Computed values

crystal  symmetry  case  functional  remark  result
Ga4AlP2As3  Imm2  -  DFT (PBEsol)  doubtful  average high-frequency dielectric constant 11.90; long-wavelength index of refraction (isotropic average) 3.449
CaCu2In  R-3m  -  DFT-LDA  -  second-order elastic constant C13 25.09 GPa; second-order elastic constant C33 36.87 GPa; second-order elastic constant C44 22.47 GPa; Poisson's ratio from the Hill-averaged bulk and shear moduli 0.270; longitudinal sound velocity vl (polycrystalline) 3.803 km/s; polycrystalline transverse sound velocity 2.136 km/s
C5H3I2N  Fmm2  +0.75% uniaxial strain along [100]  r²SCAN+D3(BJ)  -  electron band mass 0.87 m_0
ScMnGe  I4/mmm  -  HISS  -  DOS near EF (about ±0.2 eV) 0.252 states/eV per atom; spin polarisation of the electronic states near the Fermi level 6.23 %; highest spin moment of any atom 4.483 μB; energy relative to the P-62m phase 9.13 meV/atom
Pt2Si3  P-3m1  -  DFT (r2SCAN)  -  DOS near EF (about ±0.2 eV) 0.417 states/eV per atom
Au15AgSn4  P4/mmm  -  PET-OMat-S (machine-learned potential)  without LO-TO splitting  maximum zone-center phonon frequency (no LO-TO splitting) 130 cm⁻¹
Hg2Be3Se3Te2  Cm  +2% uniaxial strain along [010]  GW (G0W0 from r²SCAN)  -  calculated lowest direct bandgap 1.675 eV
MgAlGaHfO6  R3  -  r²SCAN+rVV10  -  formation energy per atom -3.15 eV per atom